Computed values

Crystal, Space group, Case, Theory, Cubic-to-harmonic force ratio in percent at classical thermal displacements, 4ph percentage of the scattering rate of heat-carrying modes, Wave-like tunneling share of κL in percent
LaZn2PN4, I-42m, at 300 K, r2SCAN meta-GGA, 13, 4, 2
Br₂Cu₂O₅Te₂, P4̄, evaluated at temperature T = 300 K, r2SCAN meta-GGA, 18, 15, 26